[r²SCAN+U] triclinic Fe2Ti3WP6O24 (#1): elastic stiffness C45 = -7.0 GPa, elastic stiffness C46 = 0.2 GPa, elastic stiffness C56 = -3.1 GPa
[DFT (r2SCAN)] V6GaSn (Amm2): electron occupation of the 3d subshell per vanadium atom = 4.0, E_F-referenced center of mass of the occupied V 3d partial DOS = -1.79 eV, electron occupation of the 4s subshell per gallium atom = 1.2, E_F-referenced center of mass of the occupied Ga 4s partial DOS = -7.12 eV, electron occupation of the 4p subshell per gallium atom = 2.8, E_F-referenced center of mass of the occupied Ga 4p partial DOS = -2.92 eV
[r²SCAN+rVV10] orthorhombic BeCdTe2 (#26): avg. Bader charge (Cd) = 0.58 e, avg. Bader charge (Be) = 1.55 e, avg. Bader charge (Te) = -1.07 e
[r²SCAN+rVV10] tetragonal PdMoN4H12O4 (#141): B/G = 4.14, speed of sound (longitudinal) = 4.07 km/s, transverse acoustic velocity = 1.74 km/s, Debye-averaged speed of sound = 1.97 km/s, Debye temperature θ_D = 276 K, glass limit of κ_lat = 0.93 W/(m K)
[DFT (r2SCAN)] Ba3Ag9In2 (Immm): DOS(E_F) = 0.47 per eV per atom
[DFT (r2SCAN)] tetragonal Ta4BP (#124): nearest-neighbour Ta–B distance = 2.44 angstrom, d_NN(P–P) = 2.53 angstrom
[r²SCAN+rVV10] triclinic CaB3O3(OH)5·H2O (#2): E_hull = 2 meV atom⁻¹, cohesive energy = 5.11 eV atom⁻¹, D_calc = 2.22 g/cm³; vs experimental value: density = 2.12 g/cm³ (meyerhofferite, measured specific gravity)
[DFT (r2SCAN)] orthorhombic Hg5Eu (#65): DOS at E_F with SOC = 0.55 per eV per atom
[DFT (r2SCAN)] tetragonal Ga12AgY3 (#123): bare Drude plasma energy = 5.23 eV, minimum Drude plasma frequency over polarization directions = 3.84 eV, energy of the lowest plasmon mode = 14.03 eV, plasmonic quality factor −ε_1/ε_2 at 633 nm = 0.51, solar absorptance of an opaque sample = 26 %, luminous transmittance of a 10 nm thick film = 12 %
[DFT (r2SCAN)] tetragonal Pt2ScLa2 (#127): electron occupation of the 5d subshell per platinum atom = 9.0, E_F-referenced center of mass of the occupied Pt 5d partial DOS = -3.59 eV
[DFT (r2SCAN)] monoclinic IrMgNa2O4 (#10): μ_Ir = 0.47 μ_B
[DFT (r2SCAN)] monoclinic BiGaPd6Ba2 (#12): DOS(E_F) = 0.46 per eV per atom